Task: estimate the HSE12s result for monoclinic MgGa (space group C2/m) (uniaxial [001] strain of +1.6%) (remark: doubtful: the cells may differ in a second way, such as a distortion that only some of them made, so their differences needn't come from the stated change).
Answer: density of states within about 0.2 eV of the Fermi level 0.294 states/eV per atom and mean Fermi velocity 11.85 10⁵ m/s

Q: What does r2SCAN meta-GGA give for tetragonal Au₃Cd (space group I4/mmm) (uniaxial [110] strain of +2%)?
A: The density of states within about 0.2 eV of the Fermi level is 0.276 states/eV per atom, the mean Fermi velocity is 13.92 10⁵ m/s, the energy relative to the unstrained cell is 1.239 meV/atom and the uniaxial stress, positive in tension is 0.913 GPa.